First-principles data

SbIn3O6 [#146] by DFT-PBE (remark: doubtful: it includes the strain energy of another functional's geometry) => E_form -1.32 eV per atom
NaTi2CAs [#99] by MACE-MPA-0 (machine-learned potential) => E_form -0.39 eV per atom
AuAgSc2 [#225] by MACE-MPA-0 (machine-learned potential) => E_form -0.56 eV per atom
TiSiO4 [P2] by DFT-PBE (remark: doubtful: it includes the strain energy of another functional's geometry) => E_form -2.83 eV per atom